Calculated properties

InScLa₂O₆ (#14), point defect Sn_In, 1 out of 4; r2SCAN+rVV10 (remark: doubtful: it includes the strain energy of another functional's geometry); substitution energy: 2.01 eV